First-principles data

ferroelectric o-phase (Pca21) Hf0.5Zr0.5O2 (001) layer between two grounded Ta-terminated TaN (111) contacts, 8 cation planes thick, ordered alloy, rock-salt TaN strained to fit the film, abrupt single-domain model, polarization counted from cubic fluorite, with 1 O added for each outermost cation at its top interface, polarized toward the top interface by r²SCAN+rVV10 (remark: not checked against measurements; an electrode reconstructed) => out-of-plane zero-field polarization of the structure in the film's middle (counted from cubic fluorite) 50.6 μC/cm², electric displacement field in the film's middle 49.7 μC/cm², out-of-plane strain in the film's middle (relative to the bulk at the same in-plane lattice) 0.0 %
solid Mn(C3HF4)(CO)5 (C3HF4 has SMILES FC(F)=[C-]C(F)F), crystal of discrete molecules packed in P21/c, 4 f.u. in the primitive cell by r²SCAN-D4//rev-vdW-DF2 (remark: the same calculation in rev-vdW-DF2 missed its lab check on differences between like compounds; melting and decomposition are ignored; this method overstates metal-organics' vapor pressures, on average over tenfold) => log10 of the vapor pressure in Pa (-50 °C) -1.6, log10 of the vapor pressure in Pa (0 °C) 1.9, log10 of the vapor pressure in Pa (25 °C) 3.2, log10 of the vapor pressure in Pa (50 °C) 4.3, sublimation temperature at a vapor pressure of 1 Torr 277 K
amorphous indium zinc oxide with an atomic In:Zn ratio of 1:2, In atom (with a share of the trapped electrons; neighbours O at 2.11, 2.15, 2.26 and 2.31 Å; nearest metal In at 2.86 Å; 4.88 Å from the defect) at interstitial H (charge -1; as a hydroxyl; nearest metals Zn at 2.2 Å, Zn at 2.2 Å, Zn at 2.6 Å, In at 2.7 Å and In at 2.9 Å) by HSE06 on r²SCAN geometries (remark: such values missed their lab check, which had only other elements; a learned potential made the glass; it may ionize in a larger cell; metals trap two of the electrons, and in HSE06 such forms are almost never as stable as charge +1; the sign means little, as η is near 1) => quadrupole coupling C_Q of ¹¹⁵In -197 MHz, field-gradient asymmetry η 0.94
pristine platinum (111) substrate, C atom (in C5MoO5; bonded to O, and to 3 Pt of the surface) of reacted Mo(CO)6 (split into C5MoO5 (on Pt) and CO (on Pt)), at a coverage of 0.94/nm² by RPBE ΔSCF on r²SCAN+rVV10 geometries (remark: its lab check passed, but had no case like this; other products may be lower) => core-level C 1s binding energy (from the Fermi level, calibrated to one measured line) 285.73 eV
gaseous Rh(EtCp)(C2H4), name: (ethylcyclopentadienyl)(ethylene)rhodium by binary-encounter-Bethe (BEB) theory on G0W0 levels//ωB97X-D3(BJ) (remark: not checked against measurements) => total electron-impact ionization cross section at 50 eV 30.7 Å², total electron-impact ionization cross section at 70 eV 32.0 Å², total electron-impact ionization cross section at 100 eV 30.9 Å², total electron-impact ionization cross section at 200 eV 24.4 Å², total electron-impact ionization cross section at 500 eV 14.3 Å², total electron-impact ionization cross section at 1000 eV 8.65 Å²
reaction AlH3(N(CH3)3)* → AlH2(N(CH3)3)* + H* on Mo(110) precovered with 2.3 (Cp) per nm², supercell area of 1.75 nm² by harmonic transition-state theory on RPBE//rev-vdW-DF2 (remark: may be too fast, as any rise to the separated fragments isn't counted) => log10 of the reaction probability per collision from the gas (300 °C, if the layer doesn't block it) 0.0
a-SiC:H with 42 at.% H (modeled as Si40C44H60), reaction Si-C + CH3OH → Si-OCH3 + H-C of one molecule with one Si-C bond, for cleavage of one typical Si–C bond of length 1.86 Å, Si center bound to 1 H and 3 C, departing C bound to 4 Si, angles at C of 95°, 104° and 109° to the bond by r²SCAN+rVV10 (remark: this method missed its lab check on reaction energies; the glass is a bond-switching model) => reaction energy (from the free gas and the empty glass, negative if favourable) 1.16 eV
a 5-atom Co cluster on hydroxylated monoclinic HfO2(-111), with 2.3 terminal OH and 2.3 bridging OH per nm², lowest form found, unreacted with the surface by rev-vdW-DF2 (remark: the same calculation in r2SCAN+rVV10 missed its lab check) => binding energy per atom against isolated adatoms (positive if bound) 0.84 eV, energy to detach one atom as an isolated adatom 1.19 eV, energy per atom relative to the bulk metal 1.92 eV, binding energy per atom against free atoms (positive if bound) 3.25 eV
vacant O site in amorphous In–W oxide (In:W = 5:1) by r2SCAN (remark: a learned potential made the glass; not checked against measurements; the RPA puts such levels lower in energy; single trapped electrons weren't searched, and may be lower in hybrids; leaves out sites that trap nothing; at some sites another trap is over 1 eV lower) => standard deviation over sites of the transition level (+2/0) 0.47 eV, standard deviation over sites of the transition level (+2/0, after any downhill hop at each charge) 0.46 eV, standard deviation over sites of the transition level (+2/0, with both charges kept at one site) 0.46 eV
bare Ir(111), band of the bend of CH bonded to two C and Ir (mixed with the C-C stretch of CH bonded to two C and Ir; the 4th highest in wavenumber of 5 such; 4 modes per cell) at the reacting site before the step C5H5* + H* → CpH (earlier: CpH dissociates at a bond to H), 1.0 nm² cell by r²SCAN+rVV10 (remark: such values missed their lab check in r2SCAN+rVV10) => harmonic wavenumber (intensity-weighted mean) 946 cm-1, harmonic wavenumber with D in place of H 759 cm-1
TiN(111), with a full layer of O in the places of the next N, one impact of a neutral 25 eV Ar atom, impinging normally, impact parameters 0.46 Å (O, 0.9 Å above the top) and 1.34 Å (Ti, at the top), slab 0 K, depth below the host's uppermost atom, negative if above by r²SCAN molecular dynamics (remark: one trajectory, not a mean) => kinetic energy of the projectile (at 1.2 fs) 25.02 eV, kinetic energy of the projectile (at 7.1 fs) 24.85 eV, kinetic energy of the projectile (at 13 fs) 23.20 eV, kinetic energy of the projectile (at 20.4 fs) 13.80 eV, kinetic energy of the projectile (at 23.1 fs) 9.60 eV, kinetic energy of the projectile (at 32.2 fs) 3.10 eV
a-InGaZnO4 at a low density of 5.53 g/cm³, O atom (neighbours Ga at 1.89 Å (which has 5 O), Zn at 2.02 Å (4 O), In at 2.04 Å (5 O)), melt-quench model no. 7, without defects, 1 eV smearing, energy calibration from the experimental ZnO peak position by r²SCAN with a full core hole (remark: not checked against measurements; a learned potential made the glass) => peak cross-section of the O K-edge absorption (1st of 2 peaks) 1.03 Mb, peak cross-section of the O K-edge absorption (2nd of 2 peaks) 0.70 Mb
ordered Hf0.5Zr0.5O2 [Pc], Mg–Ta complex (Mg_{Hf}–Ta_{Hf}), atomically ordered alloy, global-minimum geometry for each charge state q by HSE06 (remark: the supercell may bias an open shell's anisotropy; not checked against measurements) => transition level above the valence band top at a hydrostatic volume change of -1.5% (0/-1) 0.966 eV, transition level above the valence band top at a hydrostatic volume change of +1.5% (0/-1) 0.952 eV, transition level above the valence band top at -2% biaxial strain in the (001) plane (0/-1) 1.008 eV, transition level above the valence band top at +2% biaxial strain in the (001) plane (0/-1) 0.927 eV, transition level above the valence band top at -1% strain under uniaxial stress along [100] (0/-1) 0.945 eV, transition level above the valence band top at +1% strain under uniaxial stress along [100] (0/-1) 0.970 eV
amorphous indium gallium oxide with an atomic In:Ga ratio of 3:1, O atom (bonded to 4 In at 2.05 to 2.51 Å), non-defective cell, melt-quench realization 7 by r²SCAN with semicore states (remark: such values missed their lab check; a learned potential made the glass) => quadrupole coupling C_Q of ¹⁷O -1.65 MHz
a-InGaZnO (In:Ga:Zn = 10:1:1), O atom (bonded to 3 In at 2.04 to 2.12 Å), non-defective cell, melt-quench realization 5 by LAK on r²SCAN geometries (remark: such values missed their lab check; a learned potential made the glass; the sign means little, as η is near 1) => quadrupole coupling C_Q of ¹⁷O 2.98 MHz
a-InGaZnO (In:Ga:Zn = 4:2:3), O atom (bonded to 2 In and 1 Ga; 3.71 Å from the defect) at an O vacancy (charge 0; the missing O was bonded to 1 In, 1 Ga and 2 Zn; nearest metals Ga at 1.5 Å, Zn at 1.7 Å, Zn at 2.1 Å, In at 2.4 Å and Zn at 3.4 Å) by r2SCAN (remark: not checked against measurements; a learned potential made the glass; with the core hole its sign may differ) => initial-state O 1s binding-energy shift (relative to its element's mean in the defect-free film) -0.28 eV, initial-state O 1s binding-energy shift (relative to the same atom without the defect) -0.08 eV